First-principles data

| compound | space group | system | method | remark | ²⁹Si a_iso [MHz] | anisotropic ²⁹Si hyperfine constant b (A∥ = a + 2b) [MHz] |
|---|---|---|---|---|---|---|
| diamond cubic Si | Fd-3m | Al on Si's site next to Zn on Si's site, charge 0, spin 1/2, about Cs symmetry, nucleus: Si with 4 Si at 2.35 to 2.36 Å, 2.35 Å from the atom with the most spin, mean of 2 alike | DD-PBE0 on HSE06 geometries | the cell is far too small for this state; the isotropic part lacks core polarization | -0.41 | -3.44 |